With harmonic transition-state theory on rev-vdW-DF2, we obtain for the surface step Al(C$_2$H$_5$)$_2$(CH$_3$O)* → Al(C$_2$H$_5$)(CH$_3$O)* + C$_2$H$_5$* on Al-terminated ZrAl$_3$(110) with the D0₂₃ structure (remark: this method missed its lab check on barriers) a log10 k$_{fwd}$ (s⁻¹) at 200 °C of 11.7, a log10 k$_{fwd}$ (s⁻¹) at 300 °C of 11.8, a log10 k$_{fwd}$ (s⁻¹) at 400 °C of 11.9, a lg(k$_{rev}$/s⁻¹) at 300 °C, site-normalised, unit coverages of 9.3 and a log₁₀ of the surface reaction probability per collision from the gas phase at 300 °C of 0.0. With r2SCAN+rVV10, we obtain for α-PbO2-type TiO2 with 1 Sc for Ti and 1 Cl for O in 16 formula units (lowest arrangement found, stress-free, space group P1) (remark: not checked against measurements; the α-PbO2-type cell's phonons weren't tested) an average length of the bonds to titanium of 1.934 Å, an effective coordination number (ECoN) of Ti of 5.2, an average length of the bonds to scandium of 2.106 Å and an effective coordination number (ECoN) of Sc of 5.9.